cyclic surface species [C(CH(CH)(CH2))CCHC(CH3)(O)CCH] on Ru(10-15) / rev-vdW-DF2 / shortest C-Ru distance (adsorbate C, surface Ru): 2.05 Å / shortest O-Ru distance (adsorbate O, surface Ru): 2.05 Å / maximum C-C bond length within the adsorbate: 1.56 Å / r(C–O) within the adsorbate: 1.45 Å